tetragonal PbO (#87) by r2SCAN+rVV10 → average QTAIM atomic volume of Pb 28.6 Å3, average QTAIM atomic volume of O 16.2 Å3
monoclinic Sr(XeF$_2$)$_3$(PF$_6$)$_2$ (#12) by DFT-HSE06 → computed band gap 5.02 eV
rhombohedral Rb$_8$H$_3$Cl$_4$F (#166) by DFT-r2SCAN → r²SCAN energy gap without spin-orbit interaction 4.16 eV
MoSi2-type TaNi$_2$ by DFT-r2SCAN → unscreened Drude plasma energy 4.25 eV, lowest unscreened intraband plasma energy over electric-field directions 3.83 eV, lowest-energy plasmon 16.97 eV, threshold photon energy ħω_ib for interband absorption 0.36 eV, total solar absorptance of an opaque surface 49 %, fraction of daylight transmitted by a 10-nm-thick film 16 %
Ca3Mg2Al9 (Immm) by DFT-r2SCAN → plasma frequency 4.01 eV, r.m.s. Fermi speed 5.97 ×10⁵ m/s, product of resistivity and mean free path 19.7 ×10⁻¹⁶ Ω m², lowest free-carrier plasma energy 3.49 eV, Drude plasma energy (maximum over directions) 4.61 eV, best-axis ρλ 17.2 ×10⁻¹⁶ Ω m²
monoclinic Ti$_2$O(PO$_4$)$_2$·H$_2$O (#4) by DFT-r2SCAN → computed band gap 3.41 eV
monoclinic Pd$_8$AlSi$_2$ (#12) by DFT-r2SCAN → 44 component of the elastic stiffness tensor in Voigt notation 61.7 GPa, 55 component of the elastic stiffness tensor in Voigt notation 32.0 GPa, 66 component of the elastic stiffness tensor in Voigt notation 57.1 GPa, 15 component of the elastic stiffness tensor in Voigt notation -18.3 GPa, 25 component of the elastic stiffness tensor in Voigt notation 10.1 GPa, 35 component of the elastic stiffness tensor in Voigt notation -0.5 GPa
CsVS3 (P-1) by r2SCAN+rVV10 → n(Cs 5p) per atom summed over filled states 6.0, normalized first moment of the occupied Cs 5p projected density of states about the VBM -8.50 eV, n(V 3d) per atom summed over filled states 3.7, normalized first moment of the occupied V 3d projected density of states about the VBM -2.80 eV, n(S 3p) per atom summed over filled states 4.6, normalized first moment of the occupied S 3p projected density of states about the VBM -3.11 eV
rhombohedral CaNiCuSi (#160) by DFT-r2SCAN → ΔE$_f$ -0.45 eV per atom
SrCrCoP₂ (I4̄m2, tetragonal) by DFT-r2SCAN → nearest-neighbour bond length d(Co–P) 2.28 angstrom, nearest-neighbour bond length d(Cr–P) 2.28 angstrom, nearest-neighbour bond length d(Sr–P) 3.25 angstrom
tetragonal Ca$_3$MgAg$_2$ (#123) by DFT-r2SCAN → ε$_2$^inter(0.5 eV) 35, ε$_2$^inter(0.75 eV) 9.7, ε$_2$^inter(1 eV) 5.5, ε$_2$^inter(1.25 eV) 4.8, ε$_2$^inter(1.5 eV) 5.4, ε$_2$^inter(2 eV) 6.7
orthorhombic C$_{10}$H$_8$N$_2$S$_2$ (#20) by r2SCAN+rVV10 → absolute value of eQV_zz/h at the sulfur nucleus 42.7 MHz, highest-frequency S NQR line 23.5 MHz
orthorhombic FePd$_5$Cu$_6$ (#71) by DFT-r2SCAN → g(E$_F$) 0.50 per eV per atom
tetragonal TaNbMn (#107) by DFT-r2SCAN → ε$_2$^inter(3 eV) 24, ε$_2$^inter(5 eV) 16
Ca5Cu2 (C2/c) by DFT-r2SCAN → resistivity–mean free path product along the worst axis 23.0 ×10⁻¹⁶ Ω m²
C12H12AgN3O3S (P-1) by r2SCAN+rVV10 → ΔE$_f$ -0.07 eV per atom
monoclinic La$_6$Co$_3$In (#11) by DFT-r2SCAN → g(E$_F$) 0.73 per eV per atom
cubic Au$_7$Ge (#225) by DFT-r2SCAN → shear modulus 16.2 GPa, elastic modulus 46.7 GPa, Poisson's ratio ν 0.44, volumetric mass density 17.1 g cm⁻³, K 139 GPa, universal anisotropic index 0.38
tetragonal Mn$_2$Au (#139) by DFT-r2SCAN → DOS at E$_F$ with SOC 0.25 per eV per atom
monoclinic ordered TiGe$_{0.75}$Si$_{0.25}$ (#11) by DFT-r2SCAN → average imaginary part of the interband relative permittivity (800–2500 nm) 41
Li2YIn (Fm-3m) by DFT-r2SCAN → CIELAB lightness 73, CIE a* -2, colour coordinate b* -2, CIELAB chroma C* 3
triclinic Ag$_2$AsTeS$_4$ (#1) by r2SCAN+rVV10 → g(E$_F$) 0.24 per eV per atom
LiTaO2F2 (P21/c) by DFT-r2SCAN → avg. Bader charge (Li) 0.92 e, avg. Bader charge (Ta) 3.12 e, avg. Bader charge (O) -1.23 e, avg. Bader charge (F) -0.79 e
orthorhombic Ir$_2$CuZn$_8$ (#71) by DFT-r2SCAN → volume per atom 14.1 Å3/atom